First-principles data

At the HSEsol level, Pt₁₀Mg₂As₃P in C2 shows a computed band gap of 0.00 eV.

At the r2SCAN level, Ba2Ag4In3Ga in P-4m2 (-1% uniaxial strain along [110]) shows a computed band gap of 0.00 eV.

At the PBEsol+DMFT level, hcp Ni (+1.5% uniaxial strain parallel to [0001]) shows a computed band gap of 0.00 eV. In experiments on unstrained Ni (phase not stated), the band gap is 0 eV (a metal, no gap).

According to HSE06, TiCa₂O₄ in P4₁22 has a computed band gap of 4.95 eV.

According to r2SCAN, C₄H₇I₂NS₂ in Cc (+0.8% uniaxial strain parallel to [010]) has a computed band gap of 2.48 eV.

According to HISS, Al₃Cu₃Ni in R3m has a computed band gap of 0.00 eV.

According to HSE06, AlB2-type TiB₂ in P6/mmm (+2.4% uniaxial strain parallel to [11-20]) has a computed band gap of 0.00 eV. In the lab, unstrained TiB2 (P6/mmm) shows a band gap of 0 eV (a metal, no gap).

At the r2SCAN level, MnZrGe in P-62m (uud state) shows a computed band gap of 0.00 eV.

According to HSE06+D3(BJ), HfTi2Se6 in P-31m (P-31m order with 67% unlike pairs) (remark: doubtful) has a computed band gap of 0.36 eV.

At the GW (G0W0@r2SCAN) level, AgNaIn2S4 in I-42m shows a computed band gap of 2.19 eV.

At the SCAN0 level, Pb₃P₂Se₆ in P-3 (-1% uniaxial strain parallel to [1-100]) shows a computed band gap of 2.10 eV.

According to BEEF-vdW, Fe₄WV in F-43m (remark: doubtful) has a computed band gap of 0.00 eV.

According to PBEsol, Ga₄InCuSe₈ in P-42m has a computed band gap of 0.35 eV.

At the HSE06 level, PbZr₂La in Cmcm shows a computed band gap of 0.00 eV.

At the rev-vdW-DF2 level, InB4N2As3 in R3m shows a computed band gap of 0.00 eV.

At the PBEsol level, stannite Cu2ZnGeS4 in I-42m (+4.5% shear strain between [001] and [100]) shows a computed band gap of 0.41 eV. In the lab, unstrained Cu2ZnGeS4 (stannite, I-42m) shows a band gap of 2.25 eV (300 K, direct).